Hf<sub>3</sub>S<sub>3</sub>Se<sub>2</sub>Te (No. 8) by LDA (remark: doubtful: it includes the strain energy of another functional's geometry) => enthalpy of formation -1.29 eV/atom
CdZnSiGeAs<sub>4</sub> (No. 82) by GGA-PBEsol => enthalpy of formation -0.10 eV/atom
Zr<sub>2</sub>WSi<sub>2</sub> (No. 127) by r²SCAN => enthalpy of formation -0.78 eV/atom
HgTl (No. 221) by GGA-PBEsol => enthalpy of formation -0.02 eV/atom
Sc<sub>4</sub>Ru<sub>2</sub>PdGa (No. 166) by r²SCAN => enthalpy of formation -0.74 eV/atom
Sc4Hf5ZrCo4 (P1) by WC (remark: doubtful: it includes the strain energy of another functional's geometry) => enthalpy of formation -0.24 eV/atom
Cu<sub>8</sub>Ti<sub>2</sub>Pt (No. 12) by r²SCAN => enthalpy of formation -0.09 eV/atom
Li<sub>2</sub>MgZrSe<sub>4</sub> (No. 10) by WC (remark: doubtful: it includes the strain energy of another functional's geometry) => enthalpy of formation -1.33 eV/atom
Sc<sub>8</sub>TaSbS<sub>4</sub> (No. 38) by GGA-PBEsol => enthalpy of formation -1.22 eV/atom
Pd<sub>8</sub>Zn<sub>3</sub>P<sub>2</sub> (No. 65) by GGA-PBEsol => enthalpy of formation -0.46 eV/atom
RuIr<sub>2</sub>Co<sub>2</sub> (No. 166) by r²SCAN => enthalpy of formation 0.13 eV/atom
CrMoRu<sub>6</sub>Al<sub>4</sub> (No. 38) by WC (remark: doubtful: it includes the strain energy of another functional's geometry) => enthalpy of formation -0.49 eV/atom
Fe8CoRhPt2 (C2/m) by r²SCAN => enthalpy of formation -0.20 eV/atom
ZrAuCuNi<sub>3</sub> (No. 160) by GGA-PBEsol => enthalpy of formation -0.44 eV/atom
Pb3Sn2S3Se2 (I4mm) by GGA-PBEsol => enthalpy of formation -0.50 eV/atom
Y<sub>2</sub>Co<sub>2</sub>Zn (No. 71) by GGA-PBEsol => enthalpy of formation -0.28 eV/atom